Calculations on a sheet of GaSbSeTe2 with DFT-PBEsol (remark: doubtful) yield an ionization potential of 4.63 eV. With DFT (LDA), we obtain for a sheet of cadmium(II) bromide (in the CdCl2 lattice) an ionization potential of 7.16 eV. With DFT-PBE, we obtain for a sheet of ordered Hf0.5Zr0.5Se0.75S1.25 (strained +3% along both in-plane axes) an ionization potential of 6.22 eV. With HSE06@PBE, we obtain for a sheet of molybdic oxide (strained -1% along both in-plane axes) an ionization potential of 9.55 eV. Calculations on a sheet of Sc2Te3 (+2% uniaxial strain along a shortest lattice vector) with hybrid DFT (HSE06) yield an ionization potential of 5.77 eV. With PBE0@PBE, we obtain for a sheet of W2Se3Te (remark: doubtful) an ionization potential of 5.73 eV. Calculations on a sheet of MoO2 (+4% biaxial strain in its plane) with DFT-PBE yield an ionization potential of 6.38 eV. Calculations on a sheet of BiSb3Se2Te4 (uniaxial strain of +0.8% in the sheet plane, transverse to the shortest primitive vector) with r2SCAN+rVV10 yield an ionization potential of 5.14 eV. Calculations on a sheet of ordered BaSn0.5Ge0.5S2 with DFT (LDA) (remark: doubtful) yield an ionization potential of 3.08 eV. With HSE06@PBE, we obtain for a sheet of ordered PbS0.5Se0.5 (strained +2% along both in-plane axes) an ionization potential of 4.79 eV. Calculations on a sheet of ordered SnGePI0.5Br0.5 (strained -1.5% along both in-plane axes) with DFT (r2SCAN) (remark: doubtful) yield an ionization potential of 5.20 eV. With DFT (r2SCAN), we obtain for a sheet of WSSe (remark: doubtful) an ionization potential of 5.29 eV.